formula	system	method	remark	lg(r_net / s⁻¹) per site, competing pathways excluded, T = 150 °C	lg(r_net / s⁻¹) per site, competing pathways excluded, T = 250 °C	lg(r_net / s⁻¹) per site, competing pathways excluded, T = 350 °C
amorphous SiO2 with 4.1 OH per nm²	reaction O-H* + InMe3 → O-InMe2* + CH4 (InMe3 = trimethylindium) at a full inhibitor layer of (dimethylamino)trimethylsilane (bound by SiMe3(NMe2) + H* → SiC3H9* + C2H7N; 2.8 per nm²), 1.45 nm² cell, gas at 10 Pa	transition-state theory on HSE06-D3(BJ)//r2SCAN+rVV10	not checked against measurements; one patch of a glass that a learned potential made; the slab has a lower form; with estimated vibrations	-12.5	-10.7	-9.4
amorphous Si3N4 with surface densities of 4.3 NH2 and 4.3 NH per nm²	reaction N-H* + Ru(EtCp)2 → N-Ru(EtCp)* + EtCpH (Ru(EtCp)2 = bis(ethylcyclopentadienyl)ruthenium) at a full inhibitor layer of butyltrihydroxysilane (bound by Si(nBu)(OH)3 + NH2* → SiC4H11O3* + NH3; 3.4 per nm²), less one molecule per cell,, 1.16 nm² supercell, gas pressure 10 Pa	transition-state theory on optB88-vdW//r2SCAN+rVV10	not checked against measurements; an unconfirmed saddle; its edge-sharing tetrahedra may be unusually reactive; one patch of a glass that a learned potential made; the reference layer relaxed to a lower form; the separated products may be too high; the slab has a lower form; with estimated vibrations	-28.1	-20.4	-16.8